According to transition-state theory on r2SCAN+rVV10 (no better than guessing on published processes), the initial uptake of bis(tert-butylimido)bis(dimethylamido)molybdenum with no inhibitor on Si(100)-(2×1) with H-Si-Si-H dimers versus OH-terminated amorphous SiO2 (4.1 groups/nm²) (precursor gas at 10 Pa) (remark: this method missed its lab check on sticking probabilities; first steps on ideal surfaces, not a film's selectivity; one patch of a glass that a learned potential made; the limits are for a further step that takes 1 s or no time; the slab has a lower form; this approach missed its lab check on selectivity; uptake on H-terminated Si may be too high; uptake on SiO2 may be too high) has a lower limit of log₁₀[r_uptake(H-terminated Si)/r_uptake(SiO2)] at 150 °C of -5.8, a lower limit of log₁₀[r_uptake(H-terminated Si)/r_uptake(SiO2)] at 250 °C of -5.9, a lower limit of log₁₀[r_uptake(H-terminated Si)/r_uptake(SiO2)] at 350 °C of -5.9, an upper bound of log₁₀ of the uptake rate on hydrogen-terminated silicon relative to SiO2 at 150 °C of -3.9, an upper bound of log₁₀ of the uptake rate on hydrogen-terminated silicon relative to SiO2 at 250 °C of -4.4 and an upper bound of log₁₀ of the uptake rate on hydrogen-terminated silicon relative to SiO2 at 350 °C of -4.7.